Simulation summary

crystal; space group; system; functional; theoretical E_gap [eV]; observed
Al₃ScN₄; Amm2; -2.4% uniaxial strain along [010]; DD-r2SCANH; 4.7; -
chalcopyrite cadmium tin diarsenide; I4̄2d; -1% biaxial strain in the (100) plane; HSE06; 0.3; unstrained CdSnAs2 (chalcopyrite, I-42d): band gap = 0.26 eV (298 K)